1. rock salt Al0.83Sc0.17N with Y on 8.33% of the cation sites, stress-free, one quasi-random Al36Sc8Y4N48 cell: HSE06 on r2SCAN+rVV10 geometries (remark: not checked against measurements) highest filled level relative to the wurtzite phase's (aligned at the anions) 1.10 eV, lowest empty level relative to the wurtzite phase's (aligned at the anions) -0.88 eV
2. non-crystalline In-Zn oxide of metal composition In:Zn = 1:3, In atom (neighbours O at 2.05, 2.09, 2.13, 2.31 and 2.45 Å; nearest metal Zn at 2.96 Å; 5.03 Å from the defect) at an O vacancy (charge +1; the missing O was bonded to 2 In and 2 Zn; nearest metals In at 1.8 Å, Zn at 2.3 Å, In at 2.6 Å, Zn at 3.2 Å and Zn at 3.3 Å): LAK on r2SCAN geometries (remark: a learned potential made the glass; it may ionize in a larger cell; this form is never the stable one in HSE06) net s spin on the atom (in its PAW sphere) 0.002 electrons, net p spin on the atom (in its PAW sphere) 0.001 electrons, net d spin on the atom (in its PAW sphere) 0.001 electrons
3. the reaction Mo(NH2)Br2* → Mo(HBr)(NH)Br* on Mo/N-terminated β-Mo2N(001): RPBE//rev-vdW-DF2 (remark: only an estimate, as no saddle converged) activation barrier from the adsorbed reactant 1.92 eV
4. CsCl-type OsTi, relaxed using the r2SCAN functional: LAK + Boltzmann transport with a constant mean free path (remark: the same calculation in r2SCAN missed its lab check) apparent carrier density from the size of the mean Hall coefficient at 295 K 1.33 ×10²² cm⁻³, Hall mobility at 295 K per nm of mean free path 1.75 cm²/(V s)
5. amorphous InGaZnO_x (In/Ga/Zn molar ratio 4/1/1), O atom (bonded to 3 In; 2.87 Å from the defect) at an O vacancy (charge +2; the missing O was bonded to 3 In and 1 Zn; nearest metals In at 2.3 Å, In at 2.4 Å, In at 2.4 Å, Zn at 2.7 Å and Ga at 3.6 Å): HSE06 on r2SCAN geometries (remark: such values missed their lab check; a learned potential made the glass; includes a lasting rearrangement of the glass) quadrupole coupling C_Q of ¹⁷O 4.24 MHz
6. metal-ferroelectric-metal stack of (111)-oriented Pca2_1 Hf₀.₅Zr₀.₅O₂ and Ir(111) electrodes at zero bias, 6 cation planes thick, ordered alloy, fcc Ir strained to fit the film, abrupt single-domain model, polarization counted from cubic fluorite, at the interface that the polarization points toward: r2SCAN+rVV10 (remark: not checked against measurements) areal density of contacts from the film's O to the electrode's Ir 6.6 per nm², shortest length of contacts from the film's O to the electrode's Ir 2.03 Å, mean length of contacts from the film's O to the electrode's Ir 2.08 Å, areal density of contacts from the film's Zr to the electrode's Ir 15.5 per nm², shortest length of contacts from the film's Zr to the electrode's Ir 2.88 Å, mean length of contacts from the film's Zr to the electrode's Ir 3.31 Å
7. GaSb (F4̄3m, no. 216), antiphase domain boundary on (110), electron concentration 2×10²⁰ cm⁻³: LDA on r2SCAN geometries (remark: not checked against measurements) fault energy 175 mJ/m²
8. amorphous InGaZnO_x (In/Ga/Zn molar ratio 2/2/1), Ga atom (bonded to 4 O at 1.82 to 1.89 Å), undefected host, quenched structure no. 6: r2SCAN meta-GGA (remark: such values missed their lab check; a learned potential made the glass) quadrupole coupling C_Q of ⁷¹Ga 12.6 MHz, field-gradient asymmetry η 0.23
9. amorphous HfO2 with 6.7 OH per nm², reaction O-[C6H11]* + Ru(EtCp)2 → O-Ru(EtCp)* + [C6H11]EtCp (Ru(EtCp)2 = bis(ethylcyclopentadienyl)ruthenium) at a full inhibitor layer of 3-hexyne (bound by hexyne + H* → C6H11*; 2.5 per nm²), less one molecule per cell,, 1.19 nm² cell, gas at 10 Pa: transition-state theory on optB88-vdW//r2SCAN+rVV10 (remark: not checked against measurements; crowded by its periodic images; one patch of a glass that a learned potential made; with estimated vibrations) log10 of the rate constant of the reaction from the adsorbed state in s⁻¹ (250 °C) -19.0
10. gaseous Al(OAc), name: (acetato)aluminium: binary-encounter-Bethe (BEB) theory on Hartree-Fock orbitals with an ωB97M-V threshold (remark: not checked against measurements) peak total electron-impact ionization cross section 9.64 Å², electron energy at the peak of the ionization cross section 76 eV
11. cubic Laves phase Ir₂La, relaxed using the r2SCAN functional: HSE06 + Boltzmann transport with a constant mean free path (remark: the same calculation in r2SCAN missed its lab check) apparent carrier density from the size of the mean Hall coefficient at 295 K 1.65 ×10²² cm⁻³, Hall mobility at 295 K per nm of mean free path 1.23 cm²/(V s)
12. bare α-Al2O3(0001), surface Al atom (bonded to 5 O; 1.5 Å below the adsorbate-free surface's top heavy atom) beside intact adsorbed hexafluoroacetylacetone (enol), coverage 0.73 per nm²: r2SCAN on r2SCAN+rVV10 geometries (remark: at best metastable, as a reacted form is lower; a bond of the surface opens) Bader charge of Al (ground state) 2.51 e, Bader charge of Al (with the core hole, counting its charge) 2.96 e